First-principles data

At the HSE06 level, In_P near the pseudomorphic In₀.₅Ga₀.₅As/InP(001) heterointerface (5.2 Å into the InP from interface 1, at a site bonded to 4 In) (remark: one site in one model; this method missed its lab check) shows a vertical CTL from q = 0 to q = -1 with respect to the In₀.₅Ga₀.₅As VBM of 0.69 eV, an E(q = -1, geometry of q = 0) − E(q = -1, relaxed geometry) of 0.22 eV, a vertical CTL from q = -1 to q = 0 with respect to the In₀.₅Ga₀.₅As VBM of 0.26 eV, an E(q = 0, geometry of q = -1) − E(q = 0, relaxed geometry) of 0.21 eV and a mass-weighted atomic displacement on charge capture or emission, ΔQ (0/-1) of 3.6 amu^½ Å.
According to r2SCAN+rVV10, ZrCp(NMe2)3 adsorbed on bare In0.5Ga0.5As(110) (coverage 0.51 per nm², intact) (remark: the alloy is an ordered stand-in) has a surface deformation energy of 0.43 eV, an adsorbate deformation energy of 1.16 eV, an adsorbate-surface interaction energy E_int at the adsorbed geometry of -3.17 eV and a non-local van der Waals contribution to the adsorption energy of -0.76 eV.
According to HSE06 ΔSCF on r2SCAN+rVV10 geometries, a surface Al atom (bonded to 4 O, and to N of the adsorbate; 1.6 Å below the adsorbate-free surface's top heavy atom) beside intact adsorbed pyridine on hydroxylated α-Al₂O₃(0001) substrate with 5.1 × 10¹⁴ terminal and 5.1 × 10¹⁴ bridging OH groups per cm² (coverage 0.73 per nm²) (remark: its calibration, in a metal, may not carry over; a bond of the surface opens) has a binding energy Eb of the aluminum 2p3/2 level with respect to the vacuum level of the surface without adsorbates (calibrated to one measured line) of 80.17 eV.
At the detailed balance with unit sticking on rev-vdW-DF2 level, SiF₂I₂ on (110)-oriented tetragonal MoSi₂ with a mixed Mo/Si terminating layer (remark: this method missed its lab check on binding energies) shows a log10 of the desorption rate constant in s⁻¹ at 200 °C of -5.4, a log10 of the desorption rate constant in s⁻¹ at 300 °C of -1.5 and a log10 of the desorption rate constant in s⁻¹ at 400 °C of 1.1.
According to ωB97X-D3(BJ), the transition state of the gas-phase ligand exchange MoO2Cl2 + In(CH3)3 → MoO2(CH3)Cl + In(CH3)2Cl (singlet path) has an unsigned imaginary frequency νi of 120 cm⁻¹, an O–In distance for the extra bond between the two reactants of 2.39 Å, a MBO of the extra O–In bond between the two reactants of 0.13 and a net charge of the first reactant fragment from Hirshfeld population analysis of 0.03 e.
At the r2SCAN ΔSCF on r2SCAN+rVV10 geometries level, a Zr atom (in C9H17N2Zr; bonded to 2 N and 5 C, and to 2 O of the surface) of the adsorbed product of the step ZrCp(NMe2)3 → Zr(C5H5)(NMe2)2* + NMe2* on clean (1̄11)-oriented monoclinic HfO₂ surface (coverage 0.76 per nm²) (remark: not checked against measurements; the product may have lower forms; less sure for a transition metal in a compound) shows a ΔBE Zr 3d5/2 vs. isolated ZrCp(NMe2)3 molecule (Zr bonded to 3 N and 5 C) of 1.20 eV, an initial-state part of the Zr 3d5/2 shift (relative to Zr bonded to 3 N and 5 C in gaseous ZrCp(NMe2)3) of 2.22 eV and a final-state (screening) part of the Zr 3d5/2 shift (relative to Zr bonded to 3 N and 5 C in gaseous ZrCp(NMe2)3) of -1.02 eV.
According to r²SCAN, an O atom (bonded to 3 Ga; 3.46 Å from the defect) at an O vacancy holding two H (charge +2; as one H on metal and a hydroxyl; the missing O was bonded to 2 Ga and 1 Zn; nearest metals Ga at 1.8 Å, Ga at 2.1 Å, Zn at 2.5 Å, Ga at 2.9 Å and Ga at 3.1 Å) in amorphous gallium zinc oxide with an atomic Ga:Zn ratio of 5:1 (remark: not checked against measurements; a learned potential made the glass; without the cell's charged background, about 0.2 eV higher per unit of positive charge; with the core hole its sign may differ) has an initial-state O 1s core-level shift (CLS) from the mean O binding energy in the defect-free film of 0.27 eV and an O 1s BE shift (initial state only, same atom, defective minus pristine) of 0.16 eV.
According to r2SCAN+rVV10, the reaction H2(g) + Cl* → H* + HCl(g) (exchange with a surface group; the molecule's H atom bonds to the surface group's Cl atom, and the rest of the molecule stays on the surface) at a surface In atom on InSb (110) surface, otherwise clean (a neighbouring Sb bears H, 1.80 nm² cell) has a d(H–Cl) at the TS (bond formed) of 1.30 Å, a d(H–H) at the TS (bond cleaved) of 2.20 Å, a d(In–Cl) at the TS (bond cleaved) of 3.05 Å and a lower bound on the magnitude of the imaginary frequency at the transition state of 23 cm⁻¹.
According to r2SCAN+rVV10, S_1 on Pt(100) (remark: this method missed its lab check on barriers) has a lowest hopping diffusion barrier of 0.933 eV.
According to transition-state theory on r2SCAN+rVV10 with PBEsol's prefactor, a single Rh atom adsorbed at a close-packed step of V(110) (remark: this method missed its lab check on barriers; the adatom is metastable, as it's lower once it enters or rearranges the surface; the prefactor is assumed, and may be tenfold off) has a Γex per path for step descent at 25 °C of 2.3e+06 s⁻¹, a Γex per path for step descent at 100 °C of 3.4e+07 s⁻¹, a Γex per path for step descent at 250 °C of 7.6e+08 s⁻¹ and a Γex per path for step descent at 400 °C of 4.3e+09 s⁻¹.
According to r2SCAN+rVV10, a surface O atom (bonded to Si, and to V of the adsorbate; 0.3 Å below the adsorbate-free surface's top heavy atom) beside the adsorbed product of the step O-H* + V(NMe2)4 → O-V(NMe2)3* + HNMe2 on α-cristobalite SiO₂(101) slab with single (Q3) silanols at a coverage of 4.9 nm⁻² (coverage 0.61 per nm²) (remark: the product may have lower forms) has an O-Si bond distance of 1.59 Å and a distance from surface O to the bonded V atom of the adsorbate of 1.83 Å.
At the r²SCAN level, the gallium vacancy in the gallium core of the Lomer dislocation in AsGa (space group F4̄3m, No. 216) (Burgers vector 1/2⟨110⟩, line along ⟨110⟩, glide plane (001), core structure: 5/7 ring, one defect per 16.0 Å of line) (remark: this method missed its lab check in Si; may be much too strong, as the cell's other dislocations add to the shear; the crystal between the cell's cores is strongly sheared; a neighbour fills the vacancy at the core or in the bulk) shows a defect–dislocation interaction energy at defect charge q = 0, with attraction counted as positive of 1.28 eV.